formula	symmetry	functional	result
Ca2Ir4InGe3	P-4m2	DFT (r2SCAN)	E_f -0.62 eV atom⁻¹
CuInUTe3	Cmcm	r2SCAN+rVV10	net spin moment 0.33 μB per atom
potassium trifluorochromate(II)	P4/mmm	r2SCAN+U	net spin moment 0.00 μB per atom
Na3Ac2B3O9	Amm2	DFT (r2SCAN)	per-atom electron population of the occupied O(2p) states 4.9; O 2p-band center vs. VBM (occupied states) -2.17 eV
Ru4MoSc3	R-3m	DFT (r2SCAN)	real part of the dielectric function at 633 nm 5.4; imaginary permittivity ε″ at 633 nm 34
C10H14MnN8O2	P-1	r2SCAN+rVV10	computed smallest direct gap 3.33 eV
CuFr2H3	C2/c	DFT (r2SCAN)	E_f -0.14 eV atom⁻¹
HgMn(SCN)4	I-4	DFT (r2SCAN)	magnitude of the S quadrupole coupling constant 32.4 MHz; maximum sulfur nuclear quadrupole resonance (NQR) frequency 17.6 MHz
Ir4WTa3	Pmmm	DFT (r2SCAN)	average interband contribution to Im(ε) in the 800–2500 nm range 30
SrLa2Mn2O7	I4mm	r2SCAN+U	per-atom electron population of the occupied O(2p) states 5.0; occupied O 2p band center relative to the Fermi level -4.36 eV
RuCu2Ac3O9	C2/m	hybrid DFT (HSE06)	computed E_gap 0.51 eV
Y2ZrPd5Al2	P4/mbm	DFT (r2SCAN)	mean Bader effective charge Q_B of Y 1.72 e; mean Bader effective charge Q_B of Zr 1.72 e; mean Bader effective charge Q_B of Pd -1.60 e; mean Bader effective charge Q_B of Al 1.43 e